DFT results

1. PuZnBaO5 (space group C2/c, monoclinic): DFT (r2SCAN) Pu-projected spin moment magnitude from a calculation with spin-orbit coupling 1.86 μ_B
2. SnRhCoTi (space group F-43m, cubic): DFT (r2SCAN) onset of interband transitions 0.75 eV, αs (opaque sample) 49 %, light transmittance τv of a 10 nm layer 15 %, average interband contribution to Im(ε) in the 800–2500 nm range 13